Calculated properties

binary-encounter-Bethe (BEB) theory on G0W0 levels//ωB97X-D3(BJ) run on gaseous TaCl4(O2CH), name: tetrachloro(formato)tantalum (remark: not checked against measurements) finished: total ionization cross section at an incident electron energy of 12 eV = 0.142 Å², total ionization cross section at an incident electron energy of 15 eV = 2.50 Å², total ionization cross section at an incident electron energy of 20 eV = 7.65 Å², total ionization cross section at an incident electron energy of 30 eV = 14.8 Å², total ionization cross section at an incident electron energy of 50 eV = 20.8 Å², total ionization cross section at an incident electron energy of 70 eV = 22.2 Å²
binary-encounter-Bethe (BEB) theory on G0W0 levels//ωB97X-D3(BJ) run on gaseous SF4Cl, name: chlorotetrafluorosulfur (remark: not checked against measurements) finished: total ionization cross section at an incident electron energy of 12 eV = 0.0358 Å², total ionization cross section at an incident electron energy of 15 eV = 0.549 Å², total ionization cross section at an incident electron energy of 20 eV = 2.08 Å², total ionization cross section at an incident electron energy of 30 eV = 5.31 Å², total ionization cross section at an incident electron energy of 50 eV = 8.73 Å², total ionization cross section at an incident electron energy of 70 eV = 10.0 Å²
binary-encounter-Bethe (BEB) theory on Hartree-Fock orbitals with an ωB97M-V threshold run on gaseous CrO2(OiPr)2, name: diisopropoxodioxochromium (remark: not checked against measurements; its ionization threshold is unsure) finished: total ionization cross section at an incident electron energy of 12 eV = 0.165 Å², total ionization cross section at an incident electron energy of 15 eV = 1.05 Å², total ionization cross section at an incident electron energy of 20 eV = 5.25 Å², total ionization cross section at an incident electron energy of 30 eV = 12.6 Å², total ionization cross section at an incident electron energy of 50 eV = 19.8 Å², total ionization cross section at an incident electron energy of 70 eV = 22.1 Å²
binary-encounter-Bethe (BEB) theory on G0W0 levels//ωB97X-D3(BJ) run on gaseous Ga(NCO)3, name: tris(isocyanato)gallium (remark: not checked against measurements) finished: total ionization cross section at an incident electron energy of 12 eV = 0.0462 Å², total ionization cross section at an incident electron energy of 15 eV = 1.15 Å², total ionization cross section at an incident electron energy of 20 eV = 3.79 Å², total ionization cross section at an incident electron energy of 30 eV = 8.65 Å², total ionization cross section at an incident electron energy of 50 eV = 13.6 Å², total ionization cross section at an incident electron energy of 70 eV = 15.3 Å²
binary-encounter-Bethe (BEB) theory on G0W0 levels//ωB97X-D3(BJ) run on gaseous WO2(OEt)2, name: diethoxodioxotungsten (remark: not checked against measurements) finished: total ionization cross section at an incident electron energy of 12 eV = 0.280 Å², total ionization cross section at an incident electron energy of 15 eV = 2.10 Å², total ionization cross section at an incident electron energy of 20 eV = 6.75 Å², total ionization cross section at an incident electron energy of 30 eV = 13.9 Å², total ionization cross section at an incident electron energy of 50 eV = 20.3 Å², total ionization cross section at an incident electron energy of 70 eV = 22.2 Å²
binary-encounter-Bethe (BEB) theory on G0W0 levels//ωB97X-D3(BJ) run on gaseous AlMe2(NCO), name: (isocyanato)dimethylaluminium (remark: not checked against measurements) finished: total ionization cross section at an incident electron energy of 12 eV = 0.292 Å², total ionization cross section at an incident electron energy of 15 eV = 1.51 Å², total ionization cross section at an incident electron energy of 20 eV = 4.64 Å², total ionization cross section at an incident electron energy of 30 eV = 9.21 Å², total ionization cross section at an incident electron energy of 50 eV = 13.0 Å², total ionization cross section at an incident electron energy of 70 eV = 13.8 Å²
binary-encounter-Bethe (BEB) theory on G0W0 levels//ωB97X-D3(BJ) run on gaseous CoF(OH), name: fluoro(hydroxo)cobalt (remark: not checked against measurements) finished: total ionization cross section at an incident electron energy of 12 eV = 0.0509 Å², total ionization cross section at an incident electron energy of 15 eV = 0.525 Å², total ionization cross section at an incident electron energy of 20 eV = 1.74 Å², total ionization cross section at an incident electron energy of 30 eV = 3.59 Å², total ionization cross section at an incident electron energy of 50 eV = 5.54 Å², total ionization cross section at an incident electron energy of 70 eV = 6.34 Å²
binary-encounter-Bethe (BEB) theory on G0W0 levels//ωB97X-D3(BJ) run on gaseous SiF3, name: silicon trifluoride (remark: not checked against measurements) finished: total ionization cross section at an incident electron energy of 12 eV = 0.0555 Å², total ionization cross section at an incident electron energy of 15 eV = 0.204 Å², total ionization cross section at an incident electron energy of 20 eV = 0.864 Å², total ionization cross section at an incident electron energy of 30 eV = 2.68 Å², total ionization cross section at an incident electron energy of 50 eV = 4.63 Å², total ionization cross section at an incident electron energy of 70 eV = 5.44 Å²
binary-encounter-Bethe (BEB) theory on G0W0 levels//ωB97X-D3(BJ) run on gaseous Ge(OEt)4, name: tetraethoxygermane (remark: not checked against measurements) finished: total ionization cross section at an incident electron energy of 12 eV = 0.639 Å², total ionization cross section at an incident electron energy of 15 eV = 3.39 Å², total ionization cross section at an incident electron energy of 20 eV = 10.5 Å², total ionization cross section at an incident electron energy of 30 eV = 21.4 Å², total ionization cross section at an incident electron energy of 50 eV = 31.0 Å², total ionization cross section at an incident electron energy of 70 eV = 33.4 Å²
binary-encounter-Bethe (BEB) theory on G0W0 levels//ωB97X-D3(BJ) run on gaseous AsH2(OiPr), name: isopropoxyarsine (remark: not checked against measurements) finished: total ionization cross section at an incident electron energy of 12 eV = 0.508 Å², total ionization cross section at an incident electron energy of 15 eV = 2.04 Å², total ionization cross section at an incident electron energy of 20 eV = 5.45 Å², total ionization cross section at an incident electron energy of 30 eV = 10.4 Å², total ionization cross section at an incident electron energy of 50 eV = 14.3 Å², total ionization cross section at an incident electron energy of 70 eV = 15.1 Å²
binary-encounter-Bethe (BEB) theory on Hartree-Fock orbitals with an ωB97M-V threshold run on gaseous GaO2, name: gallium dioxide (remark: not checked against measurements) finished: total ionization cross section at an incident electron energy of 12 eV = 0.195 Å², total ionization cross section at an incident electron energy of 15 eV = 0.755 Å², total ionization cross section at an incident electron energy of 20 eV = 1.84 Å²
binary-encounter-Bethe (BEB) theory on G0W0 levels//ωB97X-D3(BJ) run on gaseous PtF3, name: platinum trifluoride (remark: not checked against measurements) finished: total ionization cross section at an incident electron energy of 12 eV = 0.00471 Å², total ionization cross section at an incident electron energy of 15 eV = 0.405 Å², total ionization cross section at an incident electron energy of 20 eV = 2.00 Å², total ionization cross section at an incident electron energy of 30 eV = 4.83 Å², total ionization cross section at an incident electron energy of 50 eV = 7.63 Å², total ionization cross section at an incident electron energy of 70 eV = 8.70 Å²
binary-encounter-Bethe (BEB) theory on G0W0 levels//ωB97X-D3(BJ) run on gaseous CH2FCH=CH2, name: 3-fluoropropene (remark: not checked against measurements) finished: total ionization cross section at an incident electron energy of 12 eV = 0.212 Å², total ionization cross section at an incident electron energy of 15 eV = 0.809 Å², total ionization cross section at an incident electron energy of 20 eV = 2.40 Å², total ionization cross section at an incident electron energy of 30 eV = 5.20 Å², total ionization cross section at an incident electron energy of 50 eV = 7.78 Å², total ionization cross section at an incident electron energy of 70 eV = 8.54 Å²
binary-encounter-Bethe (BEB) theory on G0W0 levels//ωB97X-D3(BJ) run on gaseous SiH3(hfac), name: (hexafluoroacetylacetonato)silane (remark: not checked against measurements) finished: total ionization cross section at an incident electron energy of 12 eV = 0.164 Å², total ionization cross section at an incident electron energy of 15 eV = 1.05 Å², total ionization cross section at an incident electron energy of 20 eV = 4.21 Å², total ionization cross section at an incident electron energy of 30 eV = 10.9 Å², total ionization cross section at an incident electron energy of 50 eV = 18.0 Å², total ionization cross section at an incident electron energy of 70 eV = 20.6 Å²
binary-encounter-Bethe (BEB) theory on G0W0 levels//ωB97X-D3(BJ) run on gaseous MoCl5(NH2), name: amidopentachloromolybdenum (remark: not checked against measurements) finished: total ionization cross section at an incident electron energy of 12 eV = 0.695 Å², total ionization cross section at an incident electron energy of 15 eV = 4.11 Å², total ionization cross section at an incident electron energy of 20 eV = 10.4 Å², total ionization cross section at an incident electron energy of 30 eV = 18.3 Å², total ionization cross section at an incident electron energy of 50 eV = 24.4 Å², total ionization cross section at an incident electron energy of 70 eV = 25.4 Å²
binary-encounter-Bethe (BEB) theory on G0W0 levels//ωB97X-D3(BJ) run on gaseous Ti(O)H2, name: dihydridooxotitanium (remark: not checked against measurements) finished: total ionization cross section at an incident electron energy of 12 eV = 0.223 Å², total ionization cross section at an incident electron energy of 15 eV = 1.25 Å², total ionization cross section at an incident electron energy of 20 eV = 2.83 Å², total ionization cross section at an incident electron energy of 30 eV = 4.69 Å², total ionization cross section at an incident electron energy of 50 eV = 6.09 Å², total ionization cross section at an incident electron energy of 70 eV = 6.45 Å²